Computed values

Task: estimate the rev-vdW-DF2 result for cleavage of hydrogen from surface-bound AlH(CH3), with Al(CH3) and H both staying adsorbed, on RuAl(100) terminated by aluminum (remark: this method missed its lab check).
Answer: E_a from the adsorbed reactant 0.91 eV